Simulation summary

Ga2 Ge1 O5 [Cmcm, #63] by PBEsol -> median ħω of optical transitions 9.582 eV
Ni1 Pt1 Si2 Ti2 [R3m, #160], uniaxial [11-20] strain of +2.4% by r2SCAN -> median ħω of optical transitions 2.933 eV, total energy per atom referenced to zero strain 5.943 meV/atom, σ_uniaxial (tensile > 0) 5.309 GPa
CuAu-type copper indium sulfide, biaxially strained by +1.6% in the (001) plane by r2SCAN -> median ħω of optical transitions 4.318 eV, total energy per atom referenced to zero strain 2.470 meV/atom, mean in-plane stress (negative in compression) 1.222 GPa
In2 O6 Sr3 [I4/mmm, #139] by r2SCAN+rVV10 -> median ħω of optical transitions 8.177 eV
Al2 Ca1 Mg1 O5 [Cm, #8] by PBEsol -> median ħω of optical transitions 10.33 eV
As4GeS8 [F-43m], at 4.5 GPa by LDA -> median ħω of optical transitions 3.505 eV
Cd5 Mg2 S5 Se2 [Cm, #8] by TPSS -> median ħω of optical transitions 5.803 eV
Al1 Cl1 S1 [R3m, #160], uniaxial [11-20] strain of +0.8% by r2SCAN+D3(BJ) -> median ħω of optical transitions 8.523 eV, total energy per atom referenced to zero strain 0.336 meV/atom, σ_uniaxial (tensile > 0) 0.675 GPa